NdReB<sub>2</sub> (Pnma) was studied in PBE, where its rigidity modulus equals 116 GPa and its elastic modulus (E) equals 289 GPa.
Within r2SCAN, YZnAl (P6<sub>3</sub>/mmc) is found to have a rigidity modulus of 60 GPa and an elastic modulus (E) of 143 GPa.